Computed values

| formula | method | remark | impurity segregation energy, E(this site) − E(same site type 5.1 Å deep) [eV] |
|---|---|---|---|
| sulfur replacing one silicon atom in the outermost layer of the (0001) surface of Ti5Si3 terminated by silicon and titanium | RPBE on rescaled rev-vdW-DF2 geometries | the same calculation in rev-vdW-DF2 missed its lab check on pure metals; reference state: not fully relaxed | -1.54 |